Calculations on AlN in the flat-layer P6_3/mmc-type hexagonal structure (planarity imposed), with Mg on 8.33% and Zr on 8.33% of cation sites (clamped to the wurtzite phase's (0001) plane at +1% biaxial strain, one quasi-random Al40Mg4Zr4N48 cell) with LDA (remark: not checked against measurements) yield a lattice constant a of 3.190 Å and a lattice constant c of 4.381 Å.